ωB97M-V//ωB97X-D3(BJ) predicts that gaseous SnH3I (name: trihydridoiodotin) (remark: not checked against measurements) has a vertical ionization energy of 9.45 eV, an adiabatic ionization energy (AIE) of 9.10 eV and an adiabatic electron affinity of 0.92 eV. r2SCAN-D4//ωB97X-D3(BJ) predicts that gaseous GeO2 (name: germanium dioxide) (remark: this method's mean absolute error is over its lab check's limit) has a vertical ionization energy of 11.70 eV. PBE0-D3(BJ)//ωB97X-D3(BJ) predicts that gaseous HOF (name: hypofluorous acid) (remark: not checked against measurements) has a vertical ionization energy of 12.79 eV, an adiabatic ionization energy (AIE) of 12.41 eV, an adiabatic electron affinity (optimised anion fragmented but still loosely held together) of 2.81 eV and an anion vertical detachment energy (anion consists of loosely bound fragments) of 4.61 eV. r2SCAN-D4//ωB97X-D3(BJ) gives gaseous AsOBr2 (name: dibromooxoarsenic) (remark: not checked against measurements) a vertical ionization energy of 10.05 eV, an adiabatic IP (cation undergoes rearrangement) of 9.23 eV, a vertical electron affinity of 3.47 eV, an adiabatic electron affinity of 4.08 eV and an anion VDE of 4.33 eV. B2GP-PLYP-D3(BJ)//ωB97X-D3(BJ) gives gaseous As(OEt) (name: ethoxoarsenic) (remark: not checked against measurements) a vertical ionization energy of 8.05 eV, an adiabatic ionization energy (AIE) of 7.77 eV, a vertical electron affinity of 0.67 eV, an adiabatic electron affinity of 0.80 eV and an anion VDE of 0.88 eV. r2SCAN-D4//ωB97X-D3(BJ) predicts that gaseous MgMe (name: methylmagnesium) (remark: not checked against measurements) has a vertical ionization energy of 6.74 eV, an adiabatic ionization energy (AIE) of 6.73 eV, a vertical electron affinity of 0.68 eV, an adiabatic electron affinity of 0.74 eV and an anion VDE of 0.72 eV. r2SCAN-D4//ωB97X-D3(BJ) gives gaseous OSiMe3 (name: trimethylsiloxyl radical) (remark: not checked against measurements) a vertical ionization energy of 9.59 eV, an adiabatic IP (cation undergoes rearrangement) of 6.14 eV, a vertical electron affinity of 2.20 eV and an anion VDE of 3.12 eV. r2SCAN-D4//ωB97X-D3(BJ) predicts that gaseous PMe2 (name: dimethylphosphorus) (remark: not checked against measurements) has a vertical ionization energy of 8.27 eV, an adiabatic ionization energy (AIE) of 8.04 eV, a vertical electron affinity of 0.36 eV, an adiabatic electron affinity of 0.45 eV and an anion VDE of 0.47 eV. r2SCAN-D4//ωB97X-D3(BJ) gives gaseous BeCl2 (name: beryllium dichloride) (remark: not checked against measurements) a vertical ionization energy of 11.66 eV, an adiabatic ionization energy (AIE) of 11.67 eV, an adiabatic electron affinity of 0.41 eV and an anion VDE of 1.42 eV. PBE0-D3(BJ)//ωB97X-D3(BJ) gives gaseous IrF3(NH2) (name: amidotrifluoroiridium) (remark: not checked against measurements) a vertical ionization energy of 10.35 eV, a vertical electron affinity of 2.89 eV, an adiabatic electron affinity of 3.17 eV and an anion VDE of 3.47 eV. ωB97M-V//ωB97X-D3(BJ) gives gaseous Fe(dmbd)(CO)2 (name: dicarbonyl(2,3-dimethylbutadiene)iron) (remark: not checked against measurements; a ground state's spin is unsure) a vertical ionization energy of 7.20 eV, an adiabatic ionization energy (AIE) of 6.45 eV and an adiabatic electron affinity of 1.43 eV. r2SCAN-D4//ωB97X-D3(BJ) predicts that gaseous RuMeCl3 (name: trichloro(methyl)ruthenium) (remark: not checked against measurements; a ground state's spin is unsure) has a vertical ionization energy of 8.74 eV, an adiabatic ionization energy (AIE) of 8.68 eV, a vertical electron affinity of 2.32 eV, an adiabatic electron affinity of 3.00 eV and an anion VDE of 3.06 eV. ωB97M-V//ωB97X-D3(BJ) predicts that gaseous AlMe2(OtBu) (name: (tert-butoxo)dimethylaluminium) (remark: not checked against measurements) has a vertical ionization energy of 9.49 eV and an adiabatic ionization energy (AIE) of 8.90 eV. CCSD(T)//ωB97X-D3(BJ) predicts that gaseous InHFCl (name: chlorofluorohydridoindium) (remark: not checked against measurements) has a vertical ionization energy of 11.71 eV, an adiabatic ionization energy (AIE) of 11.00 eV, a vertical electron affinity of 0.32 eV, an adiabatic electron affinity of 1.60 eV and an anion VDE of 2.66 eV. CCSD(T)//ωB97X-D3(BJ) predicts that gaseous InMe2Br (name: bromodimethylindium) (remark: not checked against measurements) has a vertical ionization energy of 9.55 eV, an adiabatic ionization energy (AIE) of 8.90 eV, an adiabatic electron affinity of 0.92 eV and an anion VDE of 1.80 eV. r2SCAN-D4//ωB97X-D3(BJ) gives gaseous CoFCl (name: chlorofluorocobalt) (remark: not checked against measurements) a vertical ionization energy of 10.20 eV, an adiabatic ionization energy (AIE) of 10.06 eV, a vertical electron affinity of 2.41 eV, an adiabatic electron affinity of 2.42 eV and an anion VDE of 2.54 eV.